First-principles data

Compound, Symmetry, System, Theory, Remark, Result
Cd6SeS5, Cm, -, r2SCAN, -, enthalpy of formation -0.81 eV per atom
Mo4GaSe8, F-43m, "(001) surface, 15.2 Å film", LDA, -, DOS near EF (about ±0.2 eV) 0.545 states/eV per atom; maximum atom-resolved spin moment 0.000 μ_B
Al3PAsSb, P3m1, "neutral aluminum-site vacancy (next to 3 P and 1 Sb), 24-atom cell", r2SCAN, "doubtful: the moment doesn't fit the electron count, so bands are partly filled on this k-mesh", computed largest energy gap near the Fermi level 0.741 eV; computed gap between the highest occupied and lowest unoccupied levels 0.000 eV
Cs2MoTlF6(110) slab, Fm-3m, 6.8 Å film, PBE, -, conduction band minimum below the vacuum level 1.77 eV